Calculated properties

| Crystal | Space group | System | Theory | Result |
|---|---|---|---|---|
| ScPb2SbS6 | Fm-3m | lattice parameters set to ScPb2AsS6 values | PBEsol | calculated E_g 0.00 eV |
| WMoNi3Al7 | P312 | - | MACE-MPA-0 (machine-learned potential) | bulk modulus B 135 GPa |